DFT results

We ran DFT-PBE on Mg3ZnSn2O8 in Pm and found that its mean bond length at the Mg site for 6-fold coordination is 2.170 Å and its mean bond length at the Zn site for 6-fold coordination is 2.215 Å.
We ran DFT-PBEsol on Mg3ZnSi4O12 in C2 and found that its mean bond length at the Mg site for 6-fold coordination is 2.110 Å and its mean bond length at the Zn site for 6-fold coordination is 2.167 Å.
When kieserite-type MgH2SeO5 in C2/c is calculated with DFT-PBE, the mean bond length at the Mg site for 6-fold coordination is 2.118 Å.